Calculated properties

MgO [Fm-3m], Sc on Mg's site next to a vacancy of O, charge 0, spin 1/2, about C2v symmetry, nucleus: Mg with 5 O at 2.10 to 2.12 Å, 4.08 Å from the atom with the most spin | r2SCAN on HSE06 geometries | quadrupole coupling eQVzz/h of ²⁵Mg 0.77 MHz | net spin on the atom (in its Voronoi cell) -0.027 electrons